Calculated properties

Bi2CrIrO6 (P4mm); DFT (PBEsol); density 10.28 g cm⁻³; average nearest-neighbour interatomic distance 2.052 Å; lattice parameter along the a axis 3.909 Å; lattice parameter c 8.017 Å; average distance from the Ir site to its 6 nearest neighbors 2.011 Å